Formula  Space group  Case  Method  Remark  Result
In₅PtZr  P4/mmm  palladium substituting for platinum, 1 in 4  DFT (r2SCAN)  -  lattice parameter a 4.627 Å; c-axis lattice parameter 7.252 Å; ⟨dNN⟩ (dopant site, 8-fold coordination) 2.764 Å; relative change in volume per atom -0.066 %
BiPd₃Ca  Imma  -  DFT (r2SCAN)  -  lattice parameter a 5.563 Å; cell parameter along the b axis 7.883 Å; c-axis lattice parameter 9.340 Å
Hf4Rh3Zn  I4/mmm  Ni substituting for Rh (14-fold site), 1 in 12  DFT (r2SCAN)  -  lattice parameter a 4.615 Å; c-axis lattice parameter 13.12 Å; ⟨dNN⟩ (dopant site, 14-fold coordination) 3.023 Å; relative change in volume per atom -0.683 %
perovskite GaYO₃  Pnma  cadmium substituting for yttrium, 1 in 8  DFT (r2SCAN)  -  lattice parameter a 5.542 Å; cell parameter along the b axis 7.540 Å; c-axis lattice parameter 5.283 Å; ⟨dNN⟩ (dopant site, 8-fold coordination) 2.498 Å; relative change in volume per atom 0.151 %
RbK2LaBr6  R3  Ba substituting for La, 1 in 4  DFT (r2SCAN)  -  lattice parameter a 8.252 Å; c-axis lattice parameter 21.53 Å; ⟨dNN⟩ (dopant site, 6-fold coordination) 3.208 Å; relative change in volume per atom 1.377 %
SnSc₆MgN₈  P-42m  -  hybrid DFT (HSE06)  -  lattice parameter a 4.873 Å; c-axis lattice parameter 9.661 Å
Sn₂PtLa  P2₁/m  bismuth substituting for tin (site 1 of 3), 1 in 16  DFT (r2SCAN)  -  lattice parameter a 4.688 Å; cell parameter along the b axis 9.527 Å; c-axis lattice parameter 9.276 Å; ⟨dNN⟩ (dopant site, 3-fold coordination) 2.829 Å; relative change in volume per atom 0.773 %
Ga₆ZnMg  P4/mmm  aluminum substituting for gallium (next to 8 Ga, 2 Mg and 2 Zn), 1 in 24  DFT (r2SCAN)  -  lattice parameter a 4.105 Å; c-axis lattice parameter 8.234 Å; ⟨dNN⟩ (dopant site, 12-fold coordination) 2.882 Å; relative change in volume per atom -0.162 %
Bi₂S₃O₁₂  C2/c  titanium substituting for bismuth, 1 in 4  DFT (r2SCAN)  -  lattice parameter a 17.17 Å; cell parameter along the b axis 6.687 Å; c-axis lattice parameter 8.632 Å; relative change in volume per atom -0.748 %
Zn7S2Te5  R3m  Se substituting for S (site 1 of 2), 12.5% Se  hybrid DFT (HSE06)  -  lattice parameter a 4.215 Å; c-axis lattice parameter 72.21 Å; ⟨dNN⟩ (dopant site, 4-fold coordination) 2.551 Å; relative change in volume per atom 0.449 %
Al₂CoIr₂VTi₂  P-4m2  -  DFT (r2SCAN)  -  lattice parameter a 4.292 Å; c-axis lattice parameter 6.089 Å
CuKSe  P6₃/mmc  arsenic substituting for selenium, 1 in 8  DFT (r2SCAN)  -  lattice parameter a 4.137 Å; c-axis lattice parameter 9.795 Å; ⟨dNN⟩ (dopant site, 3-fold coordination) 2.329 Å; relative change in volume per atom 0.518 %
Cu₅Sc₆Mg  Cmmm  -  DFT (r2SCAN)  -  lattice parameter a 4.641 Å; cell parameter along the b axis 13.97 Å; c-axis lattice parameter 6.593 Å; calculated density 4.751 g/cc; average nearest-neighbor distance 2.779 Å; minimum distance between any two atoms 2.764 Å
In2Al2N3P  Cmm2  -  DFT (r2SCAN)  -  lattice parameter a 6.802 Å; cell parameter along the b axis 7.086 Å; c-axis lattice parameter 4.965 Å; calculated density 4.949 g/cc; average nearest-neighbor distance 2.045 Å; average nearest-neighbor distance around In (CN = 4) 2.263 Å
Zn₂Ag₂Sr₃P₄  P-3m1  antimony substituting for phosphorus (3-fold site), 1 in 12  DFT (r2SCAN)  -  lattice parameter a 4.335 Å; c-axis lattice parameter 15.44 Å; ⟨dNN⟩ (dopant site, 3-fold coordination) 2.657 Å; relative change in volume per atom 2.532 %
In₅Ni₂Zr  C2/m  -  DFT (r2SCAN)  -  lattice parameter a 6.137 Å; cell parameter along the b axis 6.134 Å; c-axis lattice parameter 8.510 Å
HfCo₂Si₂  I4/mmm  antimony substituting for cobalt, 1 in 10  DFT (r2SCAN)  -  lattice parameter a 3.723 Å; c-axis lattice parameter 9.807 Å; ⟨dNN⟩ (dopant site, 4-fold coordination) 2.511 Å; relative change in volume per atom 3.997 %
Pt2Si3  P63/mmc  Na substituting for Si (6-fold site), 1 in 18  DFT (r2SCAN)  -  lattice parameter a 3.913 Å; c-axis lattice parameter 12.13 Å; ⟨dNN⟩ (dopant site, 6-fold coordination) 2.796 Å; relative change in volume per atom 1.112 %
Bi₁₀Se₃  R-3m  phosphorus substituting for selenium (3-fold site), 1 in 12  r2SCAN+D3(BJ)  -  lattice parameter a 4.376 Å; c-axis lattice parameter 76.69 Å; ⟨dNN⟩ (dopant site, 3-fold coordination) 2.771 Å; relative change in volume per atom -0.474 %
AlFe₈Ti₃  R3m  -  DFT (PBEsol)  doubtful  lattice parameter a 4.683 Å; c-axis lattice parameter 22.95 Å
Ba2YSnO6  Fm-3m  -  DFT (r2SCAN)  -  lattice parameter a 8.543 Å
PdPtS₄  C2/m  -  r2SCAN+D3(BJ)  -  lattice parameter a 11.14 Å; cell parameter along the b axis 3.517 Å; c-axis lattice parameter 6.088 Å
GaCu₃  Pm-3m  -  DFT (r2SCAN)  -  lattice parameter a 3.648 Å; calculated density 8.905 g/cc; average nearest-neighbor distance 2.580 Å; average nearest-neighbor distance around Cu (CN = 12) 2.580 Å
digallium tetraiodide  C2/m  -  rVV10  -  lattice parameter a 10.50 Å; cell parameter along the b axis 8.566 Å; c-axis lattice parameter 5.487 Å
Ag₂MgGeS₄  Pmn2₁  lead substituting for silver, 6.25% Pb  DFT (r2SCAN)  -  lattice parameter a 7.690 Å; cell parameter along the b axis 7.135 Å; c-axis lattice parameter 6.616 Å; ⟨dNN⟩ (dopant site, 4-fold coordination) 2.825 Å; relative change in volume per atom 1.457 %
Bi₂Au₉La  C2/m  arsenic substituting for bismuth, 1 in 6  DFT (r2SCAN)  -  lattice parameter a 9.743 Å; cell parameter along the b axis 5.632 Å; c-axis lattice parameter 9.876 Å; ⟨dNN⟩ (dopant site, 15-fold coordination) 3.329 Å; relative change in volume per atom -0.099 %
Ta₂ZrHfTe₈  P-3m1  -  r2SCAN+D3(BJ)  -  lattice parameter a 3.835 Å; c-axis lattice parameter 27.16 Å
Zn₄Cu₄Hf  I4/mmm  lithium substituting for zinc, 1 in 12  DFT (r2SCAN)  -  lattice parameter a 8.512 Å; c-axis lattice parameter 3.409 Å; ⟨dNN⟩ (dopant site, 12-fold coordination) 2.715 Å; relative change in volume per atom -0.156 %
stannite SnCu₂MgS₄  -  -  hybrid DFT (HSE06)  -  lattice parameter a 5.550 Å; c-axis lattice parameter 10.86 Å
calcium manganese diphosphate  P-1  chlorine substituting for oxygen (site 7 of 7), 1 in 28  DFT (PBEsol)  -  lattice parameter a 6.663 Å; cell parameter along the b axis 6.471 Å; c-axis lattice parameter 7.103 Å; mean separation between the doped site and its nearest neighbour (NN) 2.271 Å; relative change in volume per atom 6.753 %
Cu₄Ag₅  P31m  -  DFT (r2SCAN)  -  lattice parameter a 4.835 Å; c-axis lattice parameter 6.608 Å
cubic Laves phase Ni₂Sc  -  titanium substituting for scandium, 1 in 8  DFT (r2SCAN)  -  lattice parameter a 6.829 Å; ⟨dNN⟩ (dopant site, 16-fold coordination) 2.833 Å; relative change in volume per atom -1.120 %